We ran DFT-r2SCAN on an O atom (bonded to 1 In, 1 Ga and 1 Zn; to 1 In, 1 Ga and 2 Zn without the defect; 2.69 Å from the defect) at an O vacancy holding one H (charge -1; as H on metal; the missing O was bonded to 1 In, 1 Ga and 1 Zn; nearest metals Zn at 2.0 Å, In at 2.1 Å, Ga at 2.2 Å, Ga at 2.6 Å and Ga at 2.9 Å) in amorphous InGaZnO$_{4}$ (remark: such values missed their lab check; a learned potential made the glass; it may ionize in a larger cell; metals trap two of the electrons, and in HSE06 such forms are almost never as stable as charge +1; the sign means little, as η is near 1) and found that its ¹⁷O quadrupole coupling constant (C_Q) is 3.32 MHz and its EFG asymmetry parameter η is 0.91.